First-principles data

CsCl-type TiFe, at 4 gigapascals / PW91 (remark: doubtful) / density of states within about 0.2 eV of the Fermi level: 0.302 states/eV per atom
ordered Zr0.5Ti0.5O2 [Cm, #8], (010) in-plane biaxial strain of -2.4% / PET-MAD-S 1.6 (machine-learned potential) / energy relative to the unstrained cell: 15.44 meV/atom / mean in-plane stress, positive in tension: -7.869 GPa
BiVO4 (bismuth vanadate) [P4/nbm, #125], uniaxially strained by +0.8% along [100] / vdW-DF / calculated band gap: 1.43 eV
TaW [Cmmm], +3% uniaxial strain along [100], other dimensions held / PBEsol (remark: without LO-TO splitting) / highest zone-center phonon frequency: 184 cm-1